PBEsol+DMFT run on tetragonal GaHf₅Mn₄ (P4/mmm) finished: largest long-lived d-shell local moment in the paramagnetic state = 1.425 Bohr magnetons, largest equal-time local magnetic moment of any d shell = 2.382 Bohr magnetons, mass enhancement factor = 1.989
r2SCAN run on rhombohedral Co₃Ni₂ (0001) (R-3m), 10.0 Å film finished: D(E) averaged from about 0.2 eV below to about 0.2 eV above EF = 0.895 states/eV per atom, spin polarisation near the Fermi level = -67.77 %, maximum local spin moment = 1.967 Bohr magnetons